Relaxed structures from a DFT study of a Ga vacancy near the interface of pseudomorphic Al0.25Ga0.75N on GaN(0001)

They can include metastable forms and reference structures, such as a clean host or a free molecule. Learned potentials proposed many of the starting structures, and made any amorphous part.

A periodic cell (Al20Ga139N160, charge +2, net moment 1 μB), relaxed in r2SCAN:
319
Lattice="12.7344 0 0 0 11.0283 0 0 0 25.7721" pbc="T T T"
N 9.563 1.849 0.672
N 0.004 1.852 0.714
N 3.193 1.853 0.666
N 6.381 1.853 0.712
N 1.597 4.607 0.714
N 4.787 4.605 0.712
N 7.968 4.607 0.715
N 11.152 4.61 0.717
N 0.007 7.365 0.672
N 3.19 7.367 0.731
N 6.38 7.363 0.67
N 9.563 7.369 0.722
N 1.604 10.12 0.727
N 4.784 10.118 0.728
N 7.978 10.12 0.718
N 11.152 10.12 0.716
Ga 1.603 0.943 1.32
Ga 4.783 0.944 1.317
Ga 7.977 0.935 1.331
Ga 11.146 0.93 1.338
Ga 0.005 3.689 1.341
Ga 3.192 3.687 1.325
Ga 6.38 3.69 1.338
Ga 9.562 3.682 1.332
Ga 1.585 6.445 1.329
Ga 4.796 6.444 1.321
Ga 7.969 6.447 1.331
Ga 11.157 6.449 1.34
Ga 0.004 9.195 1.328
Ga 3.192 9.204 1.345
Ga 6.389 9.194 1.322
Ga 9.568 9.204 1.353
N 4.794 0.95 3.284
N 7.979 0.936 3.296
N 11.155 0.924 3.305
N 1.605 0.952 3.283
N 0.008 3.695 3.297
N 3.196 3.697 3.288
N 6.384 3.696 3.299
N 9.567 3.69 3.295
N 1.588 6.449 3.305
N 4.799 6.447 3.292
N 7.976 6.452 3.297
N 11.165 6.459 3.31
N 0.012 9.203 3.298
N 3.2 9.211 3.348
N 6.402 9.201 3.294
N 9.582 9.21 3.321
Ga 0.005 1.861 3.925
Ga 3.197 1.863 3.917
Ga 6.394 1.862 3.916
Ga 9.571 1.855 3.93
Ga 1.599 4.601 3.921
Ga 4.79 4.605 3.918
Ga 7.979 4.613 3.92
Ga 11.155 4.615 3.926
Ga 3.195 7.331 3.872
Ga 6.39 7.364 3.922
Ga 9.568 7.369 3.933
Ga 4.833 10.149 3.862
Ga 7.994 10.131 3.927
Ga 1.571 10.159 3.882
Ga 0.009 7.382 3.955
Ga 11.172 10.123 3.959
N 0.008 1.86 5.87
N 3.212 1.865 5.865
N 6.392 1.86 5.881
N 9.573 1.854 5.891
N 1.603 4.611 5.884
N 4.789 4.623 5.884
N 7.976 4.618 5.883
N 11.156 4.627 5.887
N 0.024 7.408 5.944
N 3.193 7.358 5.894
N 6.383 7.372 5.89
N 9.568 7.376 5.897
N 4.826 10.14 5.883
N 8 10.127 5.897
N 1.613 10.163 5.888
N 11.218 10.111 5.952
Ga 3.206 9.224 6.092
Ga 7.984 0.943 6.516
Ga 11.168 0.942 6.529
Ga 4.792 0.966 6.489
Ga 0.002 3.688 6.517
Ga 3.198 3.694 6.516
Ga 6.386 3.702 6.501
Ga 9.568 3.696 6.515
Ga 1.588 6.432 6.513
Ga 4.801 6.45 6.507
Ga 7.981 6.45 6.519
Ga 11.154 6.457 6.527
Ga 6.415 9.202 6.5
Ga 9.598 9.207 6.534
Ga 1.611 0.985 6.57
Ga 0.097 9.237 6.615
N 4.789 0.958 8.45
N 1.593 1.068 8.432
N 7.967 0.936 8.477
N 11.146 0.932 8.482
N 3.21 3.716 8.472
N 6.377 3.714 8.466
N 9.547 3.696 8.473
N 12.7 3.71 8.471
N 1.568 6.416 8.471
N 4.766 6.491 8.473
N 7.959 6.463 8.48
N 11.142 6.466 8.485
N 6.394 9.203 8.466
N 9.626 9.21 8.498
N 0.21 9.245 8.745
Ga 0.025 1.839 9.083
Ga 3.145 1.839 9.085
Ga 6.403 1.896 9.112
Ga 9.565 1.861 9.117
Ga 1.574 4.534 9.108
Ga 4.787 4.59 9.12
Ga 7.973 4.621 9.119
Ga 11.13 4.611 9.121
Ga 6.379 7.366 9.134
Ga 9.555 7.369 9.135
Ga 8.038 10.137 9.121
Ga 3.136 7.092 9.219
Ga 12.729 7.302 9.176
Ga 11.196 10.17 9.187
Ga 5.068 10.308 9.207
N 1.479 9.552 9.391
N 1.457 9.926 10.792
N 3.164 1.813 11.04
N 12.696 1.822 11.047
N 4.739 10.097 11.044
N 6.346 1.827 11.059
N 9.527 1.831 11.065
N 1.577 4.574 11.061
N 4.758 4.586 11.067
N 7.943 4.592 11.069
N 11.115 4.577 11.073
N 3.163 7.306 11.083
N 6.348 7.344 11.07
N 9.529 7.343 11.082
N 12.697 7.292 11.099
N 7.923 10.105 11.066
N 11.097 10.107 11.111
Ga 1.549 0.898 11.587
Ga 3.13 9.16 11.631
Ga 4.745 0.939 11.723
Ga 7.943 0.917 11.721
Ga 11.113 0.923 11.73
Ga 3.162 3.654 11.709
Ga 6.356 3.67 11.71
Ga 9.528 3.662 11.722
Ga 12.71 3.656 11.701
Ga 4.785 6.406 11.743
Ga 7.944 6.421 11.728
Ga 11.098 6.395 11.742
Ga 12.635 9.121 11.724
Ga 6.358 9.164 11.736
Ga 9.509 9.178 11.727
Ga 1.544 6.386 11.754
N 1.6 0.887 13.571
N 6.347 3.664 13.645
N 12.717 3.658 13.64
N 3.145 9.182 13.569
N 4.727 0.921 13.656
N 7.968 0.926 13.669
N 11.087 0.926 13.674
N 3.163 3.62 13.657
N 9.529 3.629 13.672
N 1.541 6.431 13.682
N 4.786 6.439 13.676
N 7.905 6.44 13.675
N 11.147 6.433 13.684
N 6.339 9.143 13.668
N 12.71 9.135 13.655
N 9.521 9.177 13.659
Al 3.152 1.811 14.247
Ga 6.349 1.828 14.298
Al 9.529 1.829 14.287
Ga 12.723 1.813 14.268
Ga 1.573 4.569 14.3
Ga 4.753 4.574 14.299
Ga 7.94 4.583 14.302
Ga 11.124 4.573 14.303
Ga 3.161 7.346 14.284
Al 6.349 7.339 14.292
Ga 9.527 7.338 14.31
Al 12.709 7.332 14.289
Ga 1.565 10.093 14.276
Ga 4.741 10.095 14.277
Ga 7.936 10.103 14.306
Ga 11.115 10.1 14.297
N 3.158 1.821 16.139
N 9.533 1.829 16.172
N 6.347 1.864 16.242
N 12.726 1.859 16.222
N 1.547 4.566 16.242
N 4.787 4.567 16.242
N 7.911 4.568 16.247
N 11.159 4.564 16.247
N 6.35 7.344 16.172
N 12.718 7.343 16.17
N 3.167 7.385 16.229
N 1.607 10.08 16.221
N 4.72 10.079 16.223
N 7.97 10.083 16.248
N 11.096 10.081 16.241
N 9.534 7.378 16.253
Ga 1.582 0.91 16.849
Ga 4.746 0.912 16.843
Ga 11.124 0.915 16.85
Ga 3.167 3.651 16.849
Al 12.721 3.661 16.846
Al 3.165 9.182 16.847
Ga 7.948 0.915 16.86
Al 6.35 3.667 16.853
Ga 9.535 3.659 16.86
Ga 1.571 6.428 16.852
Ga 4.763 6.429 16.854
Ga 7.936 6.428 16.863
Ga 11.133 6.425 16.86
Ga 6.346 9.175 16.855
Al 9.534 9.182 16.854
Ga 12.719 9.174 16.854
N 6.356 3.672 18.738
N 12.725 3.668 18.733
N 3.171 9.186 18.732
N 9.54 9.187 18.74
N 1.615 0.931 18.799
N 4.729 0.932 18.797
N 7.981 0.934 18.809
N 11.101 0.934 18.802
N 3.173 3.629 18.801
N 9.54 3.634 18.809
N 1.55 6.447 18.803
N 4.796 6.449 18.804
N 7.914 6.448 18.811
N 11.167 6.447 18.809
N 6.353 9.149 18.805
N 12.726 9.149 18.803
Al 3.174 1.832 19.411
Ga 6.355 1.84 19.413
Al 9.542 1.834 19.413
Ga 12.726 1.839 19.414
Ga 1.577 4.586 19.411
Ga 4.77 4.587 19.413
Ga 7.943 4.588 19.418
Ga 11.14 4.586 19.415
Al 6.356 7.349 19.415
Al 12.726 7.348 19.413
Ga 3.173 7.356 19.416
Ga 9.542 7.355 19.417
Ga 1.588 10.102 19.416
Ga 4.757 10.103 19.415
Ga 7.954 10.102 19.416
Ga 11.128 10.103 19.414
N 3.18 1.838 21.3
N 9.548 1.839 21.3
N 6.362 7.354 21.303
N 12.732 7.354 21.301
N 6.362 1.876 21.37
N 12.732 1.876 21.37
N 1.555 4.578 21.368
N 4.803 4.578 21.369
N 7.923 4.577 21.372
N 11.172 4.577 21.371
N 3.179 7.393 21.371
N 9.548 7.391 21.372
N 1.622 10.091 21.372
N 4.738 10.091 21.371
N 7.987 10.091 21.372
N 11.107 10.091 21.37
Ga 1.595 0.924 21.975
Ga 4.766 0.924 21.974
Ga 7.963 0.924 21.973
Ga 11.133 0.924 21.973
Ga 3.18 3.67 21.971
Al 6.364 3.678 21.973
Ga 9.548 3.67 21.974
Al 12.731 3.678 21.974
Ga 1.582 6.439 21.974
Ga 4.778 6.439 21.975
Ga 7.95 6.439 21.974
Ga 11.146 6.438 21.974
Al 3.18 9.192 21.977
Ga 6.364 9.185 21.975
Al 9.548 9.192 21.975
Ga 12.731 9.184 21.975
N 1.628 0.945 23.935
N 4.744 0.944 23.935
N 7.998 0.946 23.932
N 11.11 0.945 23.931
N 3.185 3.643 23.93
N 9.554 3.642 23.933
N 0.002 3.683 23.869
N 6.37 3.683 23.867
N 1.56 6.46 23.935
N 4.812 6.461 23.936
N 7.929 6.46 23.934
N 11.18 6.461 23.933
N 0.004 9.157 23.935
N 3.186 9.196 23.875
N 6.37 9.158 23.937
N 9.555 9.196 23.87
Ga 0 1.85 24.527
Al 3.187 1.847 24.534
Ga 6.374 1.85 24.525
Al 9.556 1.845 24.54
Ga 1.59 4.6 24.527
Ga 4.782 4.599 24.525
Ga 7.96 4.6 24.528
Ga 11.149 4.602 24.53
Al 0.002 7.359 24.539
Ga 3.186 7.363 24.533
Al 6.373 7.359 24.537
Ga 9.556 7.364 24.532
Ga 1.598 10.114 24.532
Ga 4.776 10.114 24.532
Ga 7.97 10.115 24.529
Ga 11.142 10.115 24.529

A periodic cell (Al20Ga139N160, charge +2, net moment 1 μB), relaxed in r2SCAN:
319
Lattice="12.7344 0 0 0 11.0283 0 0 0 25.7721" pbc="T T T"
N 0 1.84 0.71
N 3.184 1.838 0.665
N 6.368 1.84 0.708
N 9.55 1.838 0.664
N 1.59 4.593 0.707
N 4.777 4.593 0.709
N 7.957 4.594 0.71
N 11.143 4.594 0.709
N 0 7.352 0.666
N 3.184 7.353 0.71
N 6.368 7.351 0.665
N 9.55 7.353 0.709
N 1.593 10.107 0.711
N 4.774 10.107 0.71
N 7.96 10.108 0.709
N 11.14 10.107 0.71
Ga 1.599 0.922 1.329
Ga 4.774 0.922 1.327
Ga 7.966 0.921 1.332
Ga 11.137 0.922 1.328
Ga 0.001 3.677 1.341
Ga 3.186 3.671 1.329
Ga 6.37 3.675 1.343
Ga 9.552 3.67 1.332
Ga 1.589 6.433 1.328
Ga 4.785 6.434 1.33
Ga 7.956 6.435 1.333
Ga 11.148 6.435 1.33
Ga 0.001 9.183 1.33
Ga 3.187 9.189 1.341
Ga 6.371 9.182 1.33
Ga 9.552 9.189 1.342
N 1.592 0.921 3.291
N 4.775 0.921 3.284
N 7.96 0.92 3.289
N 11.136 0.921 3.284
N 3.183 3.676 3.287
N 6.367 3.676 3.296
N 9.549 3.674 3.289
N 12.732 3.678 3.294
N 1.588 6.43 3.284
N 4.779 6.433 3.287
N 7.956 6.435 3.29
N 11.141 6.434 3.287
N 3.183 9.189 3.298
N 6.368 9.187 3.287
N 9.548 9.189 3.294
N 12.733 9.188 3.292
Ga 3.186 1.841 3.919
Ga 6.366 1.838 3.926
Ga 9.546 1.84 3.93
Ga 12.725 1.84 3.916
Ga 1.59 4.593 3.926
Ga 4.773 4.595 3.926
Ga 7.957 4.597 3.928
Ga 11.137 4.596 3.926
Ga 3.182 7.344 3.916
Ga 12.732 7.346 3.921
Ga 6.365 7.352 3.93
Ga 9.547 7.351 3.927
Ga 1.589 10.11 3.91
Ga 4.78 10.112 3.916
Ga 7.955 10.11 3.926
Ga 11.136 10.113 3.917
N 3.189 1.838 5.872
N 6.367 1.838 5.882
N 9.549 1.84 5.884
N 12.726 1.839 5.87
N 1.591 4.591 5.883
N 4.775 4.594 5.881
N 7.958 4.597 5.882
N 11.141 4.596 5.882
N 0.002 7.346 5.875
N 3.181 7.343 5.87
N 6.365 7.353 5.884
N 9.551 7.354 5.883
N 1.593 10.109 5.89
N 4.78 10.114 5.87
N 7.959 10.111 5.881
N 11.139 10.114 5.872
Ga 1.591 0.922 6.476
Ga 4.779 0.919 6.515
Ga 7.959 0.92 6.52
Ga 11.139 0.921 6.516
Ga 3.186 3.675 6.517
Ga 6.369 3.677 6.52
Ga 9.549 3.678 6.52
Ga 12.731 3.675 6.517
Ga 1.593 6.428 6.516
Ga 4.776 6.431 6.517
Ga 7.96 6.434 6.521
Ga 11.142 6.433 6.518
Ga 0 9.19 6.479
Ga 3.188 9.186 6.475
Ga 6.369 9.191 6.517
Ga 9.551 9.191 6.517
N 1.587 1.154 8.398
N 3.388 9.067 8.399
N 12.541 9.079 8.404
N 4.783 0.923 8.474
N 7.957 0.92 8.474
N 11.131 0.924 8.474
N 3.188 3.679 8.474
N 6.37 3.677 8.476
N 9.546 3.679 8.474
N 12.726 3.682 8.476
N 1.591 6.419 8.474
N 4.781 6.424 8.473
N 7.959 6.436 8.475
N 11.138 6.43 8.474
N 6.374 9.19 8.473
N 9.546 9.191 8.476
Ga 3.227 1.848 9.14
Ga 6.377 1.844 9.122
Ga 9.537 1.846 9.12
Ga 12.686 1.851 9.142
Ga 1.591 4.58 9.122
Ga 4.784 4.59 9.123
Ga 7.959 4.6 9.12
Ga 11.128 4.594 9.123
Ga 0.009 7.305 9.141
Ga 3.176 7.3 9.141
Ga 6.369 7.352 9.117
Ga 9.547 7.352 9.12
Ga 4.81 10.14 9.141
Ga 7.957 10.117 9.122
Ga 11.11 10.142 9.144
N 3.19 1.841 11.073
N 6.366 1.834 11.072
N 9.549 1.838 11.068
N 12.723 1.84 11.078
N 1.593 4.594 11.073
N 4.775 4.594 11.071
N 7.96 4.596 11.071
N 11.135 4.595 11.072
N 3.183 7.336 11.077
N 12.732 7.341 11.075
N 6.366 7.353 11.066
N 9.549 7.351 11.071
N 4.785 10.115 11.077
N 7.955 10.113 11.071
N 11.135 10.115 11.079
N 1.586 10.108 11.323
Ga 4.779 0.922 11.733
Ga 7.959 0.921 11.722
Ga 11.132 0.923 11.734
Ga 1.591 0.97 11.726
Ga 3.187 3.683 11.724
Ga 6.37 3.674 11.71
Ga 9.545 3.673 11.721
Ga 12.728 3.685 11.714
Ga 1.589 6.427 11.733
Ga 4.786 6.426 11.723
Ga 7.956 6.432 11.718
Ga 11.132 6.426 11.724
Ga 3.226 9.163 11.709
Ga 6.376 9.184 11.723
Ga 9.539 9.187 11.713
Ga 12.687 9.161 11.73
N 1.62 0.945 13.682
N 4.744 0.937 13.679
N 7.988 0.936 13.674
N 11.108 0.937 13.68
N 3.183 3.641 13.675
N 9.548 3.639 13.674
N 6.366 3.675 13.65
N 12.731 3.677 13.652
N 1.558 6.448 13.68
N 4.806 6.449 13.674
N 11.169 6.449 13.675
N 7.926 6.45 13.672
N 12.723 9.149 13.684
N 3.187 9.186 13.655
N 6.366 9.154 13.674
N 9.546 9.19 13.651
Al 3.187 1.841 14.289
Ga 6.368 1.84 14.3
Al 9.546 1.839 14.286
Ga 12.726 1.842 14.304
Ga 1.589 4.591 14.301
Ga 4.777 4.594 14.299
Ga 7.956 4.595 14.296
Ga 11.138 4.593 14.299
Ga 3.183 7.345 14.301
Al 12.73 7.344 14.29
Al 6.367 7.351 14.284
Ga 9.547 7.351 14.298
Ga 1.589 10.108 14.293
Ga 4.779 10.11 14.301
Ga 7.957 10.109 14.299
Ga 11.132 10.11 14.304
N 3.182 1.838 16.176
N 9.548 1.837 16.175
N 6.366 1.873 16.25
N 4.805 4.576 16.249
N 7.926 4.577 16.248
N 11.171 4.576 16.25
N 3.182 7.386 16.249
N 6.366 7.351 16.173
N 9.549 7.387 16.249
N 12.732 7.35 16.177
N 1.621 10.09 16.244
N 4.743 10.09 16.249
N 7.988 10.091 16.249
N 12.732 1.873 16.252
N 1.559 4.575 16.25
N 11.109 10.091 16.252
Ga 1.596 0.921 16.855
Ga 4.768 0.922 16.857
Ga 7.963 0.922 16.857
Ga 11.133 0.922 16.858
Ga 3.183 3.669 16.857
Al 6.366 3.675 16.851
Ga 9.548 3.668 16.856
Al 12.732 3.676 16.853
Ga 1.584 6.435 16.857
Ga 4.782 6.436 16.856
Ga 7.951 6.435 16.855
Ga 11.145 6.435 16.857
Al 3.182 9.189 16.85
Ga 6.366 9.181 16.856
Al 9.548 9.188 16.852
Ga 12.733 9.182 16.855
N 6.365 3.675 18.741
N 12.732 3.675 18.742
N 3.181 9.19 18.74
N 9.549 9.189 18.742
N 1.623 0.937 18.809
N 4.741 0.937 18.81
N 7.99 0.937 18.811
N 11.108 0.937 18.811
N 3.182 3.637 18.811
N 9.549 3.637 18.81
N 1.557 6.451 18.811
N 4.806 6.451 18.81
N 7.924 6.451 18.809
N 11.173 6.451 18.811
N 6.365 9.151 18.81
N 12.733 9.152 18.809
Al 3.182 1.837 19.412
Ga 6.365 1.844 19.413
Al 9.549 1.837 19.412
Ga 12.732 1.843 19.413
Ga 1.584 4.591 19.413
Ga 4.779 4.591 19.413
Ga 7.951 4.591 19.412
Ga 11.146 4.591 19.413
Ga 3.182 7.358 19.413
Al 6.365 7.351 19.412
Ga 9.548 7.357 19.413
Al 12.732 7.351 19.412
Ga 1.595 10.105 19.413
Ga 4.768 10.105 19.412
Ga 7.962 10.105 19.413
Ga 11.135 10.105 19.413
N 3.183 1.837 21.302
N 9.55 1.837 21.302
N -0.001 7.351 21.302
N 6.366 7.351 21.301
N -0.001 1.874 21.371
N 6.366 1.875 21.371
N 1.558 4.575 21.372
N 4.807 4.575 21.371
N 7.925 4.575 21.371
N 11.174 4.575 21.371
N 3.183 7.389 21.371
N 9.55 7.389 21.371
N 1.624 10.089 21.371
N 4.742 10.089 21.371
N 7.991 10.089 21.371
N 11.109 10.089 21.371
Ga 1.597 0.921 21.97
Ga 4.769 0.921 21.97
Ga 7.965 0.921 21.969
Ga 11.136 0.922 21.97
Al -0.001 3.675 21.971
Ga 3.184 3.668 21.969
Al 6.367 3.675 21.971
Ga 9.55 3.668 21.969
Ga 1.585 6.436 21.97
Ga 4.781 6.436 21.969
Ga 7.952 6.435 21.97
Ga 11.148 6.436 21.969
Ga 0 9.182 21.97
Al 3.183 9.189 21.971
Ga 6.367 9.182 21.969
Al 9.55 9.189 21.971
N 1.624 0.938 23.93
N 4.739 0.938 23.93
N 7.991 0.938 23.928
N 11.106 0.938 23.93
N 3.182 3.635 23.929
N 9.548 3.636 23.929
N 6.365 3.676 23.866
N 12.732 3.675 23.866
N 1.555 6.453 23.93
N 4.808 6.452 23.929
N 7.923 6.452 23.929
N 11.175 6.453 23.929
N 6.365 9.15 23.929
N 12.732 9.15 23.93
N 3.182 9.19 23.867
N 9.549 9.19 23.867
Al 3.181 1.837 24.534
Ga 6.365 1.841 24.524
Al 9.547 1.838 24.534
Ga 12.731 1.841 24.525
Ga 1.586 4.592 24.523
Ga 4.776 4.592 24.524
Ga 7.953 4.593 24.525
Ga 11.143 4.593 24.524
Ga 3.181 7.355 24.525
Al 6.365 7.351 24.534
Ga 9.547 7.355 24.525
Al 12.732 7.352 24.535
Ga 1.592 10.107 24.525
Ga 4.77 10.107 24.525
Ga 7.96 10.107 24.524
Ga 11.136 10.107 24.525

A periodic cell (Al20Ga139N160, net moment 3 μB), relaxed in r2SCAN:
319
Lattice="12.7344 0 0 0 11.0283 0 0 0 25.7721" pbc="T T T"
N 3.183 1.838 0.666
N 6.367 1.841 0.712
N 9.549 1.839 0.667
N 12.733 1.84 0.711
N 1.589 4.593 0.711
N 4.776 4.594 0.712
N 7.956 4.595 0.714
N 11.143 4.594 0.712
N 3.183 7.353 0.711
N 6.366 7.352 0.667
N 9.549 7.354 0.712
N 12.733 7.351 0.666
N 1.592 10.108 0.711
N 4.773 10.108 0.711
N 7.96 10.109 0.712
N 11.139 10.108 0.711
Ga 1.596 0.922 1.334
Ga 4.77 0.922 1.335
Ga 7.963 0.922 1.338
Ga 11.135 0.922 1.335
Ga 3.182 3.671 1.337
Ga 9.549 3.671 1.338
Ga 12.733 3.676 1.348
Ga 1.585 6.435 1.335
Ga 4.78 6.436 1.337
Ga 7.953 6.437 1.339
Ga 11.146 6.436 1.337
Ga 3.183 9.19 1.346
Ga 6.367 9.184 1.337
Ga 9.549 9.19 1.349
Ga 12.732 9.184 1.335
Ga 6.366 3.676 1.35
N 1.592 0.92 3.29
N 4.774 0.921 3.289
N 7.96 0.92 3.294
N 11.138 0.921 3.289
N 3.183 3.675 3.292
N 6.366 3.677 3.302
N 9.549 3.675 3.294
N 12.733 3.676 3.3
N 1.589 6.431 3.29
N 4.777 6.434 3.293
N 7.956 6.435 3.296
N 11.142 6.434 3.293
N 3.183 9.189 3.298
N 6.367 9.188 3.293
N 9.549 9.19 3.3
N 12.732 9.187 3.29
Ga 3.184 1.838 3.93
Ga 6.366 1.838 3.931
Ga 9.549 1.839 3.935
Ga 12.731 1.837 3.926
Ga 1.591 4.594 3.932
Ga 4.773 4.596 3.933
Ga 7.959 4.597 3.932
Ga 11.141 4.596 3.933
Ga 0 7.35 3.93
Ga 3.182 7.349 3.927
Ga 6.365 7.353 3.937
Ga 9.55 7.352 3.933
Ga 1.59 10.109 3.92
Ga 4.776 10.111 3.926
Ga 7.957 10.11 3.932
Ga 11.141 10.111 3.926
N 3.186 1.835 5.881
N 6.367 1.839 5.887
N 9.549 1.84 5.889
N 12.73 1.834 5.879
N 1.591 4.59 5.889
N 4.773 4.595 5.888
N 7.958 4.598 5.888
N 11.143 4.595 5.888
N 0.003 7.349 5.881
N 3.179 7.348 5.879
N 6.364 7.354 5.891
N 9.552 7.354 5.89
N 1.591 10.108 5.88
N 4.775 10.113 5.879
N 7.958 10.11 5.888
N 11.142 10.113 5.879
Ga 1.591 0.907 6.513
Ga 4.775 0.919 6.522
Ga 7.957 0.92 6.524
Ga 11.142 0.918 6.522
Ga 3.183 3.67 6.526
Ga 6.366 3.678 6.524
Ga 9.55 3.678 6.524
Ga 12.733 3.669 6.526
Ga 1.591 6.429 6.523
Ga 4.77 6.435 6.526
Ga 7.958 6.436 6.526
Ga 11.146 6.435 6.526
Ga 0.009 9.195 6.512
Ga 3.174 9.194 6.514
Ga 6.362 9.194 6.526
Ga 9.553 9.193 6.525
N 1.589 1.096 8.422
N 3.337 9.099 8.424
N 12.577 9.099 8.422
N 4.784 0.924 8.479
N 7.957 0.922 8.48
N 11.13 0.924 8.479
N 3.19 3.676 8.482
N 6.37 3.678 8.482
N 9.546 3.678 8.48
N 12.725 3.675 8.484
N 1.591 6.417 8.479
N 4.776 6.427 8.481
N 7.958 6.438 8.481
N 11.14 6.427 8.482
N 6.371 9.195 8.481
N 9.544 9.195 8.483
Ga 3.204 1.83 9.131
Ga 6.372 1.842 9.12
Ga 9.543 1.843 9.118
Ga 12.71 1.828 9.135
Ga 1.592 4.581 9.118
Ga 4.778 4.594 9.121
Ga 7.959 4.601 9.118
Ga 11.135 4.593 9.121
Ga 0.015 7.332 9.131
Ga 3.167 7.332 9.132
Ga 6.363 7.357 9.114
Ga 9.552 7.355 9.117
Ga 4.78 10.131 9.133
Ga 7.956 10.116 9.121
Ga 11.136 10.132 9.134
N 3.191 1.843 11.075
N 6.367 1.836 11.076
N 9.548 1.839 11.071
N 12.724 1.841 11.08
N 1.593 4.594 11.076
N 4.775 4.596 11.076
N 7.96 4.598 11.075
N 11.135 4.596 11.076
N 3.183 7.338 11.079
N 12.732 7.341 11.074
N 6.366 7.354 11.069
N 9.549 7.351 11.074
N 4.785 10.115 11.079
N 7.955 10.113 11.076
N 11.134 10.115 11.08
N 1.588 10.11 11.255
Ga 1.591 0.94 11.699
Ga 4.775 0.921 11.722
Ga 7.959 0.921 11.716
Ga 11.136 0.921 11.723
Ga 3.185 3.679 11.716
Ga 6.368 3.676 11.704
Ga 9.547 3.674 11.716
Ga 12.73 3.681 11.706
Ga 1.589 6.431 11.721
Ga 4.78 6.431 11.715
Ga 7.956 6.435 11.713
Ga 11.137 6.431 11.716
Ga 3.199 9.18 11.684
Ga 6.37 9.188 11.716
Ga 9.544 9.19 11.705
Ga 12.715 9.178 11.698
N 3.189 9.186 13.648
N 1.621 0.947 13.674
N 4.744 0.938 13.678
N 7.988 0.937 13.675
N 11.108 0.938 13.679
N 3.183 3.643 13.675
N 9.548 3.64 13.675
N 6.366 3.676 13.651
N 12.731 3.678 13.652
N 1.559 6.45 13.677
N 11.169 6.45 13.674
N 4.807 6.45 13.674
N 7.926 6.451 13.673
N 12.724 9.15 13.674
N 6.367 9.154 13.674
N 9.547 9.19 13.651
Al 3.183 1.84 14.279
Ga 6.367 1.839 14.293
Al 9.548 1.839 14.281
Ga 12.732 1.84 14.291
Ga 1.59 4.594 14.293
Ga 4.775 4.595 14.292
Ga 7.957 4.596 14.291
Ga 11.139 4.595 14.292
Ga 3.183 7.351 14.29
Al 6.366 7.352 14.278
Ga 9.548 7.353 14.291
Al 12.731 7.35 14.278
Ga 1.59 10.109 14.272
Ga 4.775 10.109 14.29
Ga 7.957 10.11 14.292
Ga 11.139 10.108 14.291
N 3.183 1.839 16.172
N 9.549 1.839 16.173
N 6.366 1.874 16.248
N 12.732 1.874 16.247
N 1.559 4.577 16.248
N 4.805 4.577 16.247
N 7.926 4.578 16.247
N 11.171 4.577 16.247
N 3.182 7.387 16.246
N 6.366 7.352 16.171
N 9.549 7.388 16.247
N 12.732 7.351 16.171
N 1.621 10.091 16.236
N 4.743 10.092 16.246
N 7.988 10.092 16.247
N 11.109 10.092 16.247
Ga 1.596 0.921 16.847
Al 6.366 3.677 16.848
Al 12.732 3.676 16.848
Ga 0 9.184 16.847
Al 3.18 9.191 16.842
Al 9.549 9.19 16.847
Ga 4.768 0.923 16.851
Ga 7.963 0.923 16.852
Ga 11.134 0.923 16.851
Ga 3.182 3.669 16.852
Ga 9.549 3.67 16.852
Ga 1.584 6.437 16.85
Ga 4.78 6.437 16.851
Ga 7.951 6.437 16.851
Ga 11.147 6.437 16.851
Ga 6.365 9.183 16.851
N 6.365 3.676 18.738
N 12.732 3.676 18.738
N 3.181 9.191 18.735
N 9.549 9.19 18.738
N 1.623 0.938 18.805
N 4.741 0.938 18.807
N 7.99 0.938 18.808
N 11.108 0.938 18.807
N 3.182 3.638 18.807
N 9.549 3.638 18.808
N 1.557 6.452 18.806
N 4.807 6.453 18.807
N 7.924 6.452 18.807
N 11.174 6.452 18.807
N 6.365 9.152 18.807
N 12.733 9.152 18.805
Ga -0.001 1.844 19.411
Al 3.182 1.838 19.41
Ga 6.365 1.845 19.412
Al 9.549 1.838 19.411
Ga 1.584 4.592 19.412
Ga 4.779 4.592 19.412
Ga 7.952 4.592 19.413
Ga 11.147 4.592 19.412
Ga 3.182 7.36 19.411
Al 6.366 7.352 19.411
Ga 9.549 7.359 19.412
Al 12.733 7.353 19.41
Ga 1.596 10.106 19.41
Ga 4.767 10.106 19.411
Ga 7.963 10.106 19.412
Ga 11.136 10.106 19.411
N 3.182 1.838 21.298
N 9.549 1.838 21.299
N 6.366 7.352 21.299
N 12.733 7.352 21.298
N 6.366 1.876 21.369
N 12.733 1.876 21.368
N 1.557 4.576 21.369
N 4.807 4.576 21.369
N 7.925 4.576 21.369
N 11.174 4.576 21.369
N 3.182 7.391 21.368
N 9.549 7.39 21.369
N 1.623 10.09 21.368
N 4.741 10.09 21.368
N 7.99 10.09 21.369
N 11.108 10.09 21.368
Ga 1.597 0.923 21.972
Ga 4.767 0.923 21.973
Ga 7.964 0.923 21.973
Ga 11.135 0.923 21.973
Ga 3.182 3.669 21.973
Al 6.366 3.676 21.974
Ga 9.549 3.669 21.974
Al 12.733 3.676 21.973
Ga 1.584 6.437 21.972
Ga 4.78 6.437 21.973
Ga 7.951 6.437 21.974
Ga 11.148 6.437 21.973
Al 3.182 9.19 21.973
Ga 6.365 9.183 21.973
Al 9.549 9.19 21.974
Ga 12.733 9.183 21.973
N 1.625 0.939 23.928
N 4.739 0.939 23.929
N 7.992 0.939 23.929
N 11.106 0.939 23.929
N 3.182 3.636 23.928
N 9.549 3.636 23.93
N 6.366 3.676 23.866
N 12.733 3.676 23.865
N 1.556 6.453 23.928
N 4.809 6.453 23.929
N 7.923 6.453 23.93
N 11.176 6.453 23.929
N 6.366 9.15 23.929
N 12.733 9.15 23.929
N 3.182 9.19 23.866
N 9.549 9.19 23.866
Al 3.182 1.838 24.54
Ga 6.366 1.843 24.532
Al 9.549 1.838 24.541
Ga 12.733 1.843 24.531
Ga 1.587 4.593 24.531
Ga 4.778 4.593 24.532
Ga 7.954 4.593 24.533
Ga 11.145 4.593 24.532
Ga 3.182 7.356 24.531
Al 6.366 7.352 24.541
Ga 9.549 7.357 24.532
Al 12.733 7.352 24.54
Ga 1.594 10.107 24.531
Ga 4.771 10.107 24.531
Ga 7.961 10.107 24.532
Ga 11.137 10.107 24.531
